{"compound": "gas-phase DEA reaction LaOF + e⁻ → LaF⁻ + O", "method": "ωB97M-V//ωB97X-D3(BJ)", "remark": "not checked against measurements", "thermochemical threshold Eth(0 K) [eV]": 6.62}
{"compound": "SiO2 on diamond(111)", "system": "mean line of the regular C atoms inside the diamond in a stack", "method": "PBEsol on HSE06 geometries", "remark": "one small model of the interface", "standard deviation of per-atom C 1s shifts in the initial-state approximation [eV]": 0.03}
{"compound": "IGZO", "space_group": "R3m", "system": "Mnᵢ center, atoms exchanged with reservoirs of the pure elements", "method": "rev-vdW-DF2 with HSE06 band edges", "remark": "a lower state may be missing; an unsure finite-size correction; the guest may have taken a host atom's site; not checked against measurements", "defect formation enthalpy with the Fermi energy at midgap [eV]": -0.60, "thermodynamically stable charge state at EF = E_VBM + Eg/2 [e]": 3}
{"compound": "alpha-quartz SiO2", "space_group": "P3221", "system": "C on Si's site next to N on O's site, charge -1", "method": "r2SCAN", "remark": "such values missed their lab check; the frozen core may make Si's shifts 10 to 20% too large", "Si 2p XPS binding energy shift from the pristine host (initial-state approximation, one atom 2.2 Å away from the defect center) [eV]": -1.69, "Si 2p XPS binding energy shift from the pristine host (initial-state approximation, one atom 2.9 Å away from the defect center) [eV]": -0.78, "ΔEB(Si 2p) relative to the perfect crystal (initial state, mean of 2 atoms 3.2 Å from the defect centre) [eV]": -0.83, "Si 2p XPS binding energy shift from the pristine host (initial-state approximation, one atom 3.9 Å away from the defect center) [eV]": -0.89}
{"compound": "polar orthorhombic (Pca21) HfO2 with Cr on 12.5% of the cation sites and compensating vacancies on 3.12% of the O sites", "system": "stress-free, one quasi-random Hf28Cr4O62 cell", "method": "HSE06", "average low-frequency dielectric constant at constant strain": 20.7, "static dielectric constant along the long a axis at fixed strain": 19.1, "ε22^S (static)": 20.9, "polar-axis (c) static dielectric constant, strain-clamped": 22.1}
{"compound": "scission of surface-bound CCHCHC(C)O into surface-bound CHCHC and CCO on Rh(211)", "method": "r²SCAN+rVV10//rev-vdW-DF2", "remark": "the same calculation in rev-vdW-DF2 missed its lab check; the slab's lower magnetic state isn't used", "energy barrier for the surface reaction from the adsorbed initial state [eV]": 1.24}
{"compound": "gaseous Si(NH2)2", "system": "name: diamidosilicon", "method": "ωB97M-V//ωB97X-D3(BJ)", "Si 3s AO contribution to the ionized MO (vertical ionization) [%]": 41, "Si 3p AO contribution to the ionized MO (vertical ionization) [%]": 39, "N 2p AO contribution to the ionized MO (vertical ionization) [%]": 8, "H 1s AO contribution to the ionized MO (vertical ionization) [%]": 6, "RMS radius of the vertically ionized orbital [Å]": 1.5}
{"compound": "Al₀.₇₅Sc₀.₂₅N:Be (rock salt, 18.8 cation% Be, 6.25% of N sites vacant for charge compensation)", "system": "0 GPa, Al₂₇Sc₁₂Be₉N₄₅ quasirandom supercell, single configuration", "method": "r²SCAN+rVV10", "effective coordination number of N": 4.8, "average bond distance of N to its bonded neighbors [Å]": 1.984}
{"compound": "(31-43) twin boundary in WC-type TaN", "method": "PBEsol", "remark": "not checked against measurements; a lower structure may exist", "γGB [J/m^2]": 3.530}
{"compound": "gas-phase reaction In(OiPr)3 + HF → InF(OiPr)2 + iPrOH", "method": "ωB97M-V//PBE0-D3(BJ)", "remark": "not checked against measurements", "heat of reaction at 298 K (ΔH, negative if exothermic) [kJ/mol]": -24.7, "reaction Gibbs energy, ΔrG, at T = 298 K and p = 1 bar [kJ/mol]": -40, "reaction Gibbs energy, ΔrG, at T = 500 K and p = 1 bar [kJ/mol]": -52, "reaction Gibbs energy, ΔrG, at T = 700 K and p = 1 bar [kJ/mol]": -65}
{"compound": "short-circuited Ag(111)/Hf₀.₅Zr₀.₅O₂(111)/Ag(111) capacitor with the film in the ferroelectric Pca2_1 phase", "system": "film thickness 6 cation planes, chemically ordered alloy, face-centered cubic silver strained in-plane to match the film, atomically sharp interfaces, single-domain state, P measured from cubic fluorite", "method": "RPBE on r²SCAN+rVV10 geometries", "remark": "the same calculation in HSE06 missed its lab check; the electrode is strained by up to 6.6%; an electrode reconstructed", "Schottky barrier for electrons ΦBn (P away from the contact) [eV]": 1.48, "n-type SBH (polarization into the interface) [eV]": 0.84, "hole barrier Φh at the interface with negative bound polarization charge [eV]": 2.65, "p-type Schottky barrier with polarisation pointing towards the interface [eV]": 3.29}
{"compound": "wurtzite gallium(III) nitride", "space_group": "P6₃mc", "system": "Wᵢ center, spin-polarized, total moment 1 μB at charge state +3 and 2 μB at charge state +2, not the lowest-energy structure but a metastable one at charge state +3", "method": "r2SCAN", "mass-weighted lattice relaxation ΔQ between the +3 and +2 charge states [amu^½ Å]": 2.11, "largest shift in atomic position between the relaxed +3 and +2 charge states [Å]": 0.12}
{"compound": "a free-standing (011) film of 8 cation layers cut from monoclinic (P21/c) Hf0.5Zr0.5O2", "system": "Hf and Zr in alternate planes, with 1 × (O replaced by 2 F) on each face per 38 Å² cell", "method": "r²SCAN+rVV10", "remark": "not checked against measurements", "d_1,2 (cation layers numbered from the higher-E_vac surface) [Å]": 1.427, "d_2,3 (cation layers numbered from the higher-E_vac surface) [Å]": 2.203, "d_3,4 (cation layers numbered from the higher-E_vac surface) [Å]": 1.519, "d_4,5 (cation layers numbered from the higher-E_vac surface) [Å]": 2.161, "d_5,6 (cation layers numbered from the higher-E_vac surface) [Å]": 1.520, "d_6,7 (cation layers numbered from the higher-E_vac surface) [Å]": 2.200}
{"compound": "tetragonal (P42/nmc) HfO2 with Ti on 9.38% of the cation sites", "system": "stress-free, one quasi-random Hf29Ti3O64 cell", "method": "r2SCAN", "remark": "the same calculation in r2SCAN+rVV10 missed its lab check; the tetragonal cell is distorted, and is tetragonal only on average", "ΔE relative to the polar Pca2_1 phase [meV per formula unit]": 41.6}
{"compound": "P42/nmc-phase HfO₂ whose cation sites are 12.5% Sc and whose anion sites are 6.25% F", "system": "0 GPa, Hf₂₈Sc₄O₆₀F₄ quasirandom supercell, single configuration", "method": "LDA", "remark": "the same calculation in r2SCAN+rVV10 missed its lab check; the tetragonal cell is distorted, and is tetragonal only on average", "ΔE relative to the polar Pca2_1 phase [meV per formula unit]": 39.8}
{"compound": "a-In–Ga–Zn–O with cation ratio In:Ga:Zn = 3:1:2", "system": "In atom (bonded to 5 O and 1 H; to 6 O without the defect; 2.10 Å from the defect) at an O vacancy holding one H (charge +1; as H on metal; the missing O was bonded to 2 In, 1 Ga and 1 Zn; nearest metals Zn at 1.8 Å, In at 2.0 Å, In at 2.1 Å, Ga at 2.8 Å and Ga at 3.5 Å)", "method": "r2SCAN", "remark": "such values missed their lab check, which had only other elements; a learned potential made the glass", "¹¹⁵In NMR quadrupolar coupling parameter C_Q [MHz]": -200, "quadrupolar asymmetry": 0.57}
{"compound": "gas-phase reaction NiCl2 + NH3 → NiCl(NH2) + HCl", "method": "transition-state theory on r²SCAN-D4//PBE0-D3(BJ)", "remark": "not checked against measurements; the saddle lies below the separated products; the barrier from the reactants' complex may be much higher", "base-10 logarithm of the per-molecule reaction rate in s⁻¹ at 200 °C and p(co-reactant) = 100 Pa": -3.2, "base-10 logarithm of the per-molecule reaction rate in s⁻¹ at 300 °C and p(co-reactant) = 100 Pa": -1.8, "base-10 logarithm of the per-molecule reaction rate in s⁻¹ at 400 °C and p(co-reactant) = 100 Pa": -0.8}
{"compound": "the reaction SiBr3* → SiBr2* + Br* on Si-terminated tetragonal WSi2(112)", "method": "r²SCAN+rVV10//rev-vdW-DF2", "remark": "not checked against measurements", "reaction energy with each species adsorbed separately [eV]": -0.57}
{"compound": "fluorinated α-Al2O3(0001), with 10.2 F per nm²", "system": "reaction Al* + 3 F* + 2 pyridine(g) → Al vacancy + AlF3(py)2(g) (py = pyridine) at a top Al atom (originally bonded to 3 F and 3 O), in a rebuilt form of the surface, 1.37 nm² cell", "method": "r²SCAN+rVV10", "remark": "not checked against measurements; the starting site has a lower form; the surface has many rebuilt forms, and lower ones may exist", "net reaction energy per atom removed [eV]": 1.82}
{"compound": "indium(III) nitride", "space_group": "P6₃mc", "system": "intrinsic I1 fault on the (0001) plane, εzz = −3% (z ∥ plane normal), enthalpy at the corresponding fixed σzz", "method": "LDA on r²SCAN geometries", "fault-induced potential step ΔV (electron potential energy), crossing towards the cation face [eV]": -0.121}
{"compound": "SiI₄/Si(100)-p(2×2), clean surface with buckled dimers", "system": "coverage 0.85 per nm², reacted: split into SiI2 (on Si) and 2 × I (on Si), 2 I-Si bonds opened", "method": "RPBE-D3//r²SCAN+rVV10", "remark": "the same calculation in r2SCAN+rVV10 missed its lab check; other products may be lower", "adsorption energy of the reacted state relative to the gas-phase molecule (negative if exothermic) [eV]": -3.65}
{"compound": "β-phase Si₃N₄ (0001) surface functionalized with OH at 6.0 groups/nm² and NH at 6.0 groups/nm²", "system": "etch step (*N)2(*NH)SiF + HF(g) + NH3(g) → (*N)(*NH)SiF2 + *NH + NH3(g) (HF breaking the Si-N back bond (to *N), with NH3 as the proton's relay), 1.50 nm² surface cell", "method": "HSE06-D3(BJ)//r²SCAN+rVV10 with a CCSD(T) cluster correction", "remark": "r2SCAN+rVV10 missed its lab check on barriers; the surface is metastable, as it has a lower form", "activation barrier relative to the adsorbed reactants [eV]": 1.14, "transition state energy ETS referenced to the free reactants [eV]": 0.00, "transition-state energy relative to the adsorbed products [eV]": 0.31}
{"compound": "single Ta adatom on a free-standing pristine 1T-PtSe₂ monolayer", "method": "rev-vdW-DF2 on r²SCAN+rVV10 geometries", "remark": "the same calculation in r2SCAN+rVV10 missed its lab check; may not be converged", "maximum binding energy over all sites, relative to the free atom (positive = bound) [eV]": 7.39, "transition-state energy for penetration relative to the free atom [eV]": -6.28}
{"compound": "free pair of neutral selenium and thallium atoms", "system": "lowest electronic state found, relative to the separated-atom limit", "method": "scalar-relativistic CCSD(T)", "remark": "not checked against measurements; lacks spin-orbit coupling, which matters here", "interaction potential at an internuclear distance of 1.8 Å [eV]": 4.550, "interaction potential at an internuclear distance of 2 Å [eV]": -0.043, "interaction potential at an internuclear distance of 2.2 Å [eV]": -1.868}
{"compound": "4H-carborundum", "system": "F(C) center, at a cubic (k) C lattice site, total spin moment 0 μB in the +1 charge state and 1 μB in the 0 charge state", "method": "r2SCAN", "remark": "such values missed their lab check", "E(q = +1, Req of q = 0) − E(q = +1, Req of q = +1) [eV]": 0.76, "dimensionless Huang–Rhys coupling constant S for the defect relaxing in charge state +1 from its charge 0 geometry": 14, "effective harmonic phonon energy of the q = +1 potential energy curve in the +1/0 configuration coordinate diagram [meV]": 52, "effective harmonic phonon energy of the q = 0 potential energy curve in the +1/0 configuration coordinate diagram [meV]": 36, "luminescence band width at 0 K for capture of a hole by the defect with charge 0 [eV]": 0.43}
{"compound": "BPSG with an atomic ratio B:P:Si = 3:2:14 (modeled as Si₂₈B₆P₄O₇₅)", "system": "reaction Si-O + H2O → Si-OH + H-O of one molecule with one Si-O bond, local geometry of one site selected for a low transition state: Si–O 1.62 Å, Si–O–Si 144°, 4 O nearest neighbours at the attacked Si, 2 Si at the leaving O", "method": "rev-vdW-DF2 on r²SCAN+rVV10 geometries", "remark": "barely checked against measurements; the glass is a bond-switching model; probably about 0.2 eV too low, to judge by coupled cluster on molecules", "reaction barrier measured from the free molecule and the empty glass [eV]": 0.46, "activation barrier ΔE‡ referenced to the molecule's most stable precursor state at the bond [eV]": 0.89}
{"compound": "the gas-phase dissociative electron attachment e⁻ + Hdmap → dmap⁻ + H", "system": "parent molecule: 1-dimethylamino-2-propanol, dmap: 1-dimethylamino-2-propoxyl radical", "method": "ωB97M-V//ωB97X-D3(BJ)", "remark": "not checked against measurements", "thermochemical threshold Eth(0 K) [eV]": 2.64}
{"compound": "gas-phase fragmentation of the LaCl₃(NH₃)⁻ anion to LaCl₃⁻ and neutral NH₃", "method": "ωB97M-V//ωB97X-D3(BJ)", "remark": "not checked against measurements", "dissociation energy D_0 [eV]": 0.51}
{"compound": "W", "space_group": "Im-3m", "system": "in uniaxial strain normal to (100), lateral lattice held", "method": "r2SCAN", "effective elastic modulus of the slowest sound wave at tensile strain ε = 15% [GPa]": 27.1}
{"compound": "gas-phase ion-pair formation e⁻ + HfCl4(SMe2) → HfCl3(SMe2)⁺ + Cl⁻ + e⁻", "method": "PBE0-D3(BJ)//ωB97X-D3(BJ)", "remark": "not checked against measurements", "thermochemical threshold Eth(0 K) [eV]": 7.28}
{"compound": "gas-phase oxidative addition NbCp(CO)3 + NH3 → NbH(NH2)Cp(CO)3", "method": "ωB97X-D3(BJ)", "entropy change from separated reactants to the transition state on the singlet potential energy surface at 298 K and 1 bar [J/(mol K)]": -157.6, "ZPE contribution to ΔH‡ relative to the separated reactants on the singlet surface [kJ/mol]": -5.7}
{"compound": "gas-phase protolysis Pt(MeCp)(CH3)3 + HI → Pt(CH3)3I + MeCpH", "system": "MeCpH: 1-methylcyclopentadiene", "method": "PW6B95-D3(BJ)//ωB97X-D3(BJ)", "remark": "the same calculation in ωB97M-V missed its lab check on activation energies", "enthalpy of the singlet transition state relative to the separated reactants at 298 K [kJ/mol]": 53.9}